First-principles data

formula	space group	system	theory	remark	result
the reaction chain-C6* → 2 CCC* on Si-terminated C54-TiSi2(111)	-	chain-C6: a chain of bare carbon atoms	rev-vdW-DF2	not checked against measurements; the surface itself rearranges	reaction energy (each species adsorbed separately) 0.02 eV
bare Cu(111) surface	-	HfCl4 adsorbed on a full inhibitor layer of 3-hexyne (bound by hexyne → C6H9* + ½ H2; 2.7 per nm²), in-plane cell area 1.48 nm²	transition-state theory on optB88-vdW//r2SCAN+rVV10	not checked against measurements; the inhibitors move aside, over an unknown barrier; with estimated vibrations	Arrhenius activation energy of molecular desorption (250 °C) 0.83 eV; log10 of the rate constant of molecular desorption in s⁻¹ (150 °C) 6.9; log10 of the rate constant of molecular desorption in s⁻¹ (250 °C) 8.8; log10 of the rate constant of molecular desorption in s⁻¹ (350 °C) 10.1
clean Si0.5Ge0.5(100)-p(2×2) surface with buckled dimers	-	recoil ejection of Ge from the surface, kick 50° from the outward normal at a random open azimuth to the Ge atom, which has 2 Ge-Ge and 1 Ge-Si bonds to the surface and is outermost, 1.22 nm² cell at 0 K	HSE06 on r2SCAN geometries	not checked against measurements	frozen-atom removal energy (to take neutral Ge far away with every atom frozen) 5.56 eV
rutile TiO2 with 2 Al for Ti and 1 O vacancy in 8 formula units	-	lowest arrangement found, (110) film at -1% biaxial strain, space group Cm, the ideal rutile cell's axes a ≤ b, single domain at 0 K and fixed strain	r2SCAN+rVV10 with PBEsol's Born charges and ε∞	this method missed its lab check; undoped rutile TiO2 comes out much too soft	permittivity between fields of ±1 MV/cm (normal to the film) 27.4; polarization induced by 1 MV/cm (normal to the film, in the stiffer sense) 2.23 μC/cm²; energy density stored at 1 MV/cm (normal to the film, in the stiffer sense) 1.10 J/cm³
gaseous AsH2Br⁺	-	doublet, cation of: bromoarsine	ωB97X-D3(BJ)	-	harmonic wavenumber (mode 1 of 6 in ascending order) 377 cm-1; harmonic wavenumber (mode 2 of 6 in ascending order) 621 cm-1; harmonic wavenumber (mode 3 of 6 in ascending order) 633 cm-1; harmonic wavenumber (mode 4 of 6 in ascending order) 926 cm-1; harmonic wavenumber (mode 5 of 6 in ascending order) 2298 cm-1; harmonic wavenumber (mode 6 of 6 in ascending order) 2345 cm-1
RuAl (ruthenium aluminide)	Pm-3m	Ir dopant on a Ru site	RPBE + defect scattering theory	not checked against measurements; spin-orbit coupling would change it	residual resistivity in the dilute limit 0.360 μΩ cm per at.%
body-centered cubic magnesium	-	-	PBEsol	the lattice has imaginary phonons at 295 K in one or more functionals	lattice constant a 3.5559 Å
β-Si3N4(0001) with 6.0 NH2 and 6.0 NH per nm², after replacing 4.0 NH2 per nm² by Br	-	1.50 nm² cell	r2SCAN+rVV10	from a provisional projection	mean ICOHP of the intact back bonds to N before the modification (surface Si bonded to 1 Br of the added atoms) -8.21 eV; mean ICOHP of the intact back bonds to N after the modification (surface Si bonded to 1 Br of the added atoms) -8.21 eV
TiN(111), with a full layer of O in the places of the next N, and H on one O in three	-	reaction O-H* + Hf(NMe2)4 → O-Hf(NMe2)3* + HNMe2 (with further changes of bonds; Hf(NMe2)4 = tetrakis(dimethylamido)hafnium), 0.93 nm² cell, gas at 10 Pa	transition-state theory on rev-vdW-DF2//r2SCAN+rVV10	this method missed its lab check on sticking probabilities; a lower, reacted state exists; an upper limit; no saddle was found; other bonds change too	log10 of the net rate per site in s⁻¹, ignoring competing reactions (150 °C) 4.1; log10 of the net rate per site in s⁻¹, ignoring competing reactions (250 °C) 4.1; log10 of the net rate per site in s⁻¹, ignoring competing reactions (350 °C) 4.0; log10 of the net rate per site in s⁻¹, ignoring competing reactions (450 °C) 4.0
amorphous HfO2 with 6.7 OH/nm²	-	reaction O-H* + HfCp2Me2 → O-Hf(C5H5)Me2* + CpH (HfCp2Me2 = bis(cyclopentadienyl)dimethylhafnium) at a full inhibitor layer of acetylacetone (enol) (bound by Hacac + OH* → C5H7O2* + H2O; 3.3 per nm²), lateral cell area 1.19 nm², under 10 Pa of gas	transition-state theory on optB88-vdW//r2SCAN+rVV10	not checked against measurements; from a constrained structure, not a true saddle; one patch of a glass that a learned potential made; the final products' energy is unknown; with estimated vibrations	log10 of the net rate per site in s⁻¹, ignoring competing reactions (150 °C) -43.2; log10 of the net rate per site in s⁻¹, ignoring competing reactions (250 °C) -35.5; log10 of the net rate per site in s⁻¹, ignoring competing reactions (350 °C) -30.2
polar orthorhombic (Pca21) Hf0.5Zr0.5O2 with Sn on 6.25% of the cation sites	-	(001) film at +2% biaxial strain, one quasi-random Hf15Zr15Sn2O64 cell	r2SCAN+rVV10	-	effective coordination number of Sn 5.9; mean bond length of Sn 2.095 Å; effective coordination number of Hf 6.5; mean bond length of Hf 2.138 Å; effective coordination number of Zr 6.6; mean bond length of Zr 2.155 Å
α-Al2O3 (0001) (hydroxylated, bridging OH: 15.3 nm⁻²)	-	surface Al atom (bonded to 5 O; 1.4 Å below the adsorbate-free surface's top heavy atom) beside intact adsorbed MoOCl4, adsorption density 0.73 nm⁻²	r2SCAN ΔSCF on r2SCAN+rVV10 geometries	its lab check passed, but had no case like this; its calibration, in a metal, may not carry over; a bond of the surface opens	core-level Al 2p3/2 binding energy (from the vacuum level of the adsorbate-free surface, calibrated to one measured line) 77.95 eV